Computed values

compound  symmetry  method  result
double perovskite Sr₂YbIrO₆  -  r2SCAN meta-GGA  computed energy gap Eg in the insulating spin channel 3.51 eV
Ti₃IrTe₆  R3̄  r2SCAN meta-GGA  bulk elastic modulus 56 GPa
Li₂Pb₃Cl₈  C2/m  r2SCAN+rVV10  me*[010] 0.52 m_0; effective electron mass at 2° to the c direction 0.68 m_0; electron effective mass m* along a direction tilted 2° from the reciprocal axis a* 22 m_0
Sc4OsHg3  P4/mmm  r2SCAN meta-GGA  reflectance at a wavelength of 450 nm 47 %; reflectance at a wavelength of 550 nm 48 %; reflectance at a wavelength of 633 nm 49 %; reflectance at a wavelength of 650 nm 49 %